DFT results

Task: estimate the DFT (PBEsol) result for a Ti dopant on a Na site (next to 4 Al, 4 Ge, 4 Na and 1 Si) in Na2Al2SiGe [No. 99] (1 in 8).
Answer: N(E) within ~0.4 eV of EF 0.299 states/eV per atom, spin polarization around the Fermi energy 17.46 %, net spin magnetisation per cell 1.825 Bohr magnetons and largest on-site spin moment 1.008 Bohr magnetons

Task: estimate the DFT (PBE) result for InGaSbAs [No. 156].
Answer: computed E_gap 0.00 eV

Task: estimate the DFT (PBEsol) result for the (110) surface of B2 ScAl [Pm-3m] (7.1 Å film).
Answer: surface energy per unit area 1.53 J/m^2

Q: What does DFT (PBE) give for a neutral Ga vacancy defect in GaAlO3 [No. 155] (40-atom cell)?
A: The mean outward displacement of first-shell atoms from the defect site is 0.150 Å and the largest displacement of a host atom is 0.363 Å.

Q: What does DFT (r2SCAN) give for the (001) baddeleyite-type TaNO surface (5.2 Å film)?
A: The E_vac − E_VBM is 6.69 eV.

Task: estimate the DFT (PBEsol) result for Sc2TaNbO8 [Cm] (remark: doubtful).
Answer: hole effective mass (harmonic mean over directions) 6.512 m_0

Q: What does DFT (PBEsol) give for a neutral B vacancy defect (site 1 of 2) in β-MoB2 (24-atom cell, Mo-rich)?
A: The ΔEf is 2.15 eV.

Q: What does BLYP give for P substituting for C (site 3 of 3) in Ti8C5 [R-3m] (20% P)?
A: The N(E) within ~0.4 eV of EF is 0.548 states/eV per atom.